First-principles data

r²SCAN+rVV10 gives D0a TaNi<sub>3</sub> (001) deposited on cubic LuS (100) a work of separation of 2.59 J/m², a shortest distance across of 2.48 Å and a contact potential of 2.47 eV.

r²SCAN+rVV10 predicts that Fm-3m TaN(100) on I41/amd Mg2NF(001) has a shortest distance across of 2.13 Å and an interface dipole of 0.928 eV.

HSE06 + SOC gives the interface of In<sub>0.375</sub>Al<sub>0.375</sub>Ga<sub>0.25</sub>As<sub>0.3125</sub>Sb<sub>0.6875</sub> with In<sub>0.375</sub>Al<sub>0.5625</sub>Ga<sub>0.0625</sub>As<sub>0.3125</sub>Sb<sub>0.6875</sub> on a (001) In<sub>0.625</sub>Al<sub>0.375</sub>As substrate an electron barrier from the first layer into the second of 0.235 eV, a hole barrier from the first layer into the second of 0.0513 eV, a calculated first layer's gap of 0.853 eV and a calculated second layer's gap of 1.14 eV.

r²SCAN+rVV10 gives Fd-3m MgSc2S4(110) on Fm-3m MgS(100) a work of separation of 0.483 J/m², a shortest distance across of 2.55 Å and an interface dipole of 0.261 eV.

r²SCAN+rVV10 gives Sn (100)/SnO<sub>2</sub> (101) (rutile structure) a spacing of 2.09 Å.

r²SCAN+rVV10 gives Mo (110)/Sr-ended SrHfO<sub>3</sub> (101) (orthorhombic perovskite structure) a spacing of 2.44 Å.

r²SCAN+rVV10 predicts that orthorhombic CaSO<sub>4</sub> (010) deposited on tetragonal SrO<sub>2</sub> (001) has a work of separation of 0.407 J/m², a shortest distance across of 2.63 Å and an interface dipole of 0.375 eV.

r²SCAN+rVV10 predicts that rhombohedral MoS<sub>2</sub> (0001) deposited on cubic SrF<sub>2</sub> (111) has a work of separation of 0.274 J/m², a shortest distance across of 2.91 Å and an interface dipole of 0.0260 eV.